At the GGA-PBE level, ordered Ta₀.₄Nb₀.₆N in P6̄m2 (biaxially strained by -2.4% in the (0001) plane) shows a density of states within about 0.2 eV of the Fermi level of 0.071 states/eV per atom.

At the GGA-PBEsol level, Pd2 Si1 in P6̄2m shows a density of states within about 0.2 eV of the Fermi level of 0.204 states/eV per atom.

According to GGA-PBE, a sheet of PbSTe (on the lattice of SnSTe) has a density of states within about 0.2 eV of the Fermi level of 1.088 states/eV per atom.

At the r2SCAN+rVV10 level, Ge1 Pb1 in R3̄m shows a density of states within about 0.2 eV of the Fermi level of 0.535 states/eV per atom and a mean Fermi velocity of 7.719 10⁵ m/s.

At the GGA-PBEsol level, Si4 Ti3 W1 in Pmm2 (at 8 gigapascals) shows a density of states within about 0.2 eV of the Fermi level of 0.471 states/eV per atom.

According to GGA-PBEsol, Rh1 Ru9 in P6̄m2 (+2.4% biaxial strain in (0001), no Poisson relaxation) has a density of states within about 0.2 eV of the Fermi level of 0.898 states/eV per atom, an energy relative to the unstrained cell of 35.68 meV/atom and a mean in-plane stress, positive in tension of 16.90 GPa.

According to DFT-LDA, ordered PtGe₀.₂₅Si₀.₇₅ in Pm (biaxially strained by -2.4% in the (100) plane) has a density of states within about 0.2 eV of the Fermi level of 0.256 states/eV per atom, an energy relative to the unstrained cell of 14.82 meV/atom and a mean in-plane stress, positive in tension of -6.366 GPa.

According to LAK, Ag2 Sn3 in P3̄m1 has a density of states within about 0.2 eV of the Fermi level of 0.424 states/eV per atom.